Calculated properties

## hexagonal C2 Si1 W1 in P6$_3$mc, -3% biaxial strain in the (11-20) plane, other dimensions held
GGA-PBEsol results
DOS near E$_F$ (about ±0.2 eV): 0.442 states/eV per atom
energy relative to the unstrained structure: 39.77 meV atom⁻¹
mean biaxial stress (tension positive): -19.47 GPa